Simulation summary

Q: What does PBEsol give for Heusler-type Mn3Si?
A: The minority-spin electron-phonon coupling constant λ is 0.057 and the λ_tr (minority spin) is 0.06.